Simulation summary

Formula	Space group	Method	Density of states within about 0.4 eV of the Fermi energy [states/eV per atom]
CoInSn	P4/mbm	vdW-DF3-opt2	0.685